Crystal & Symmetry & System & Method & Remark & Formation energy [eV/atom] \\
\hline
CsBiSeTe & Pmm2 & - & SevenNet-l3i5 (machine-learned potential) & - & -0.59 \\
TaCo$_{6}$Ge$_{6}$ & P6/mmm & - & r²SCAN & doubtful: it includes the strain energy of another functional's geometry & -0.10 \\
NiFe & R$\bar{3}$m & - & MS2 & - & 0.05 \\
BiSb & P4/mmm & started as P4/mmm & GGA-PBEsol & - & 0.05 \\
double perovskite NaLa$_{2}$TaO$_{6}$ & - & - & GGA-PBEsol & - & -3.17 \\
In$_{2}$TeS & R$\bar{3}$m & - & PET-OMAD-S (machine-learned potential) & - & -0.35 \\
Sr$_{2}$RuNbO$_{6}$ & P4/mmm & - & GGA-PBEsol & - & -2.52 \\
B20 cobalt monogermanide & P2$_{1}$3 & - & GGA-PBE & - & -0.20 \\
TaSnTe4 & - & sheet & GGA-PBE & - & -0.21 \\
Ta2Nb2MoRuN6 & P-6 & - & r²SCAN & - & -0.74 \\
Ta2O3Se & P3m1 & - & MACE-MPA-0 (machine-learned potential) & doubtful: it includes the strain energy of another functional's geometry & -1.92 \\
FePt$_{3}$Ni$_{2}$ & P2/m & - & PET-OMat-S (machine-learned potential) & - & -0.16 \\
Sc$_{2}$YAlO$_{6}$ & P$\bar{6}$m2 & - & GGA-PBEsol & - & -3.29 \\
ZnTiCTe & R3m & - & GGA-PBE & - & 0.24 \\
ThCoZn$_{4}$ & Cmcm & - & AM05 & doubtful: it includes the strain energy of another functional's geometry & -0.16 \\
La$_{2}$ZnTiO$_{6}$ (lanthanum zinc titanate) & Fm$\bar{3}$m & - & GGA-PBEsol & - & -2.96 \\
Sn$_{2}$CSiO$_{8}$ & Cmmm & - & revTPSS & doubtful: it includes the strain energy of another functional's geometry & -1.40 \\
SrCuMnF$_{7}$ & C2 & - & PBE+U & - & -2.91 \\
InGa$_{2}$AlO$_{6}$ & Cm & - & SevenNet-0 (machine-learned potential) & - & -2.08 \\
ZrIr$_{3}$Si$_{3}$Ge & Pm & - & GGA-PBE & - & -0.53 \\
SbGaSe$_{2}$Te & R3m & - & PBE+D3(BJ) & - & -0.29 \\
TiNbAs$_{2}$Cl$_{2}$ & P2/m & - & DFT-LDA & doubtful: it includes the strain energy of another functional's geometry & -0.95 \\
K$_{6}$NbAsSe$_{8}$ & R3 & - & GGA-PBEsol & - & -0.92 \\
Na$_{4}$Tl$_{2}$CSe & R$\bar{3}$m & - & GGA-PBE & - & 0.19 \\